With PBEsol + Boltzmann transport with a constant mean free path, we obtain for orthorhombic CaNiGa$_2$ [Cmcm] (r²SCAN geometry, a < c < b setting) (remark: the same calculation in r2SCAN missed its lab check) an apparent Hall density at T = 295 K based on the magnitude of the average R$_H$ of 11.5 ×10²² cm⁻³ and a Hall-effect mobility at 295 K per nm of carrier mean free path of 0.433 cm²/Vs.
With r2SCAN + Boltzmann transport with a constant mean free path, we obtain for tetragonal Pd$_5$SnSi [P4/mmm] (after r2SCAN structural relaxation) (remark: this method missed its lab check; the bands' parts of the mean Hall coefficient nearly cancel, so unequal scattering could change even its sign) an apparent Hall density at T = 295 K based on the magnitude of the average R$_H$ of 1.57 ×10²² cm⁻³ and a Hall-effect mobility at 295 K per nm of carrier mean free path of 1.36 cm²/Vs.
Calculations on SrPdIn4 [Cmcm] (r2SCAN structure, axes a < c < b) with PBEsol + Boltzmann transport with a constant mean free path (remark: the same calculation in r2SCAN missed its lab check) yield an apparent Hall density at T = 295 K based on the magnitude of the average R$_H$ of 6.25 ×10²² cm⁻³ and a Hall-effect mobility at 295 K per nm of carrier mean free path of 0.601 cm²/Vs.
Calculations on orthorhombic TaIrSi [Pnma] (DFT-r2SCAN optimised structure, b$_0$ < a$_0$ < c$_0$) with LAK + Boltzmann transport with a constant mean free path (remark: the same calculation in r2SCAN missed its lab check) yield an apparent Hall density at T = 295 K based on the magnitude of the average R$_H$ of 1.89 ×10²² cm⁻³ and a Hall-effect mobility at 295 K per nm of carrier mean free path of 0.693 cm²/Vs.